| formula | system | theory | remark | core-level N 1s binding energy (from the vacuum level of the adsorbate-free surface, calibrated to one measured line) [eV] |
|---|---|---|---|---|
| α-cristobalite SiO2(101) surface with 4.9 single silanol groups per nm² | N atom (in C7H10HfN; bonded to 2 C and Hf; accepting an H bond from O) of the adsorbed product of the step O-Hf(C5H5)(NMe2)2* → O-Hf(C5H5)(NMeCH2)* + HNMe2 (earlier: HfCp(NMe2)3 binds at O-H and loses NMe2 as HNMe2), areal coverage of 0.61 per square nanometer | r²SCAN ΔSCF on r²SCAN+rVV10 geometries | its lab check passed, but had no case like this; the product may have lower forms | 402.75 |